Calculated properties

vdW-DF-cx run on LuAlO3 (Pmc21) (remark: doubtful: it includes the strain energy of another functional's geometry) finished: formation energy per atom = -3.53 eV per atom
HISS+SOC run on NaLi2AcP2 (P-3m1), -1.5% biaxial strain in the (0001) plane finished: calculated bandgap = 1.61 eV
HSE06 hybrid DFT run on CaZrSn2O7 (C2) (remark: doubtful) finished: direction-averaged hole mass m_h (harmonic mean) = 4.619 m_e
r2SCAN meta-GGA run on TaRuRhNi (Pmmm) finished: D_calc = 13.45 g/cm^3, mean nearest-neighbour (NN) spacing = 2.648 Å, lattice parameter a = 3.670 Å, b = 3.819 Å, lattice parameter c = 3.908 Å, mean distance d_avg of the 12 nearest atoms from the Rh site = 2.687 Å
rev-vdW-DF2 run on KAlSe2 (I-42d) finished: formation energy per atom = -1.14 eV per atom
AM05 run on Ti3CrN4 (Pm-3m) finished: magnetic moment per atom = 0.30 μB per atom
HISS run on CsNaK2I4 (P2/m) finished: m_e* = 0.35 m_e
rVV10 run on Zr2SSe2Te (Cm), -1% uniaxial strain along [010] finished: density of states within about 0.2 eV of the Fermi energy = 0.123 states/eV per atom, strain energy E_s = 0.769 meV atom⁻¹, uniaxial stress (tension positive) = -0.822 GPa
DFT (PBEsol) run on RbTlSb2S4 (C2) (remark: without LO-TO splitting) finished: highest Γ-point phonon frequency = 320 cm⁻¹
DFT (PBEsol) run on BaPbHfZrO6 (Cm) finished: calculated bandgap = 3.48 eV
r2SCAN meta-GGA run on MgCd4ZnTe6 (P3m1) finished: lattice parameter a = 4.565 Å, lattice parameter c = 22.55 Å, D_calc = 5.326 g/cm^3, mean nearest-neighbour (NN) spacing = 2.783 Å
SOGGA11 run on PbSn3Se2S2 (Cmmm) finished: average volume per atom = 25.1 Å3/atom
vdW-DF-cx run on IrZn6 (Fm-3m) finished: average volume per atom = 14.9 Å3/atom
PBEsol+D3(BJ) run on InAl2BN4 (P-42m), +1% biaxial strain in the (001) plane finished: average volume per atom = 10.2 Å3/atom
AM05 run on rock-salt ZrN (Fm-3m), +2.25% shear strain between [001] and [110] finished: calculated bandgap = 0.00 eV [expt.: unstrained ZrN (NaCl type, Fm-3m): band gap 0 eV (a metal, no gap)]
r2SCAN meta-GGA run on ordered Ba0.25Sr0.75S (Cmmm) (remark: without LO-TO splitting) finished: highest Γ-point phonon frequency = 254 cm⁻¹